{"compound": "LaCoO3", "space_group": "Imma", "method": "GGA-PBE", "D(E) averaged from about 0.2 eV below to about 0.2 eV above E_F [states/eV per atom]": 0.745, "electron spin polarization in an energy window around E_F [%]": -60.43, "maximum local spin moment [μB]": 0.960}
{"compound": "Ge5Si7", "space_group": "Cm", "method": "r²SCAN", "remark": "doubtful", "electron band mass [m0]": 0.28}
{"compound": "MgZn3O4", "space_group": "Cm", "system": "+4.5% biaxial strain in the (001) plane, other dimensions held", "method": "GGA-PBE", "mean nearest-neighbor separation [Å]": 2.048, "shortest bond length from O to its first coordination sphere [Å]": 2.035, "maximum distance from O to its first-shell neighbors [Å]": 2.082}
{"compound": "As2Pb2O7", "space_group": "Fd-3m", "method": "MACE-MPA-0 (machine-learned potential)", "ΔE_f [eV per atom]": -1.18}